DFT results

SCAN+rVV10 gives YScO₃ (#74) an energy relative to the Pnma structure of 70.93 meV/atom.

SCAN+rVV10 gives rutile SnO₂ (#136) an energy relative to the Pnma structure of -164.8 meV/atom.

optB86b-vdW gives AgTlTe (#187) (remark: doubtful: it includes the strain energy of another functional's geometry) an energy relative to the Pnma structure of 42.11 meV/atom.

SCAN+rVV10 predicts that CaH₂ (#225) has an energy relative to the Pnma structure of 31.93 meV/atom.

vdW-DF-cx gives TiPtSi (#186) (remark: doubtful: it includes the strain energy of another functional's geometry) an energy relative to the Pnma structure of 93.31 meV/atom.